LDA run on tetragonal (P42/nmc) Hf0.5Zr0.5O2 with Pr on 6.25% of the cation sites and compensating vacancies on 1.56% of the O sites, stress-free, one quasi-random Hf15Zr15Pr2O63 cell (remark: not checked against measurements; the tetragonal cell is distorted, and is tetragonal only on average) finished: shortest edge of the pseudocubic cell = 5.056 Å, middle edge of the pseudocubic cell = 5.060 Å, longest edge of the pseudocubic cell = 5.128 Å
ωB97M-V/C-PCM//B3LYP-D4 run on aqueous W-O scission with HF as the etching species (WO₂(OH)-OWO₂OH cluster for WO₃), 1 supplementary explicit water, [etchant] 1 mol/L, the new group coordinating to the metal as the first step (remark: this method missed its lab check; the vibrations don't confirm a saddle; the metal has fewer neighbors than in many solids, so may react far more easily than its film; the metal may hold too few waters; ωB97M-V's barriers on metals are below measured ones; forms with a further bridge, which can be much lower, were left out) finished: Gibbs energy barrier at 25 °C (largest rise from the reactants or any minimum reached first) = 49.4 kJ/mol, log10 of the Eyring rate per bond in s⁻¹ (25 °C, 1 mol/L of etchant) = 4.1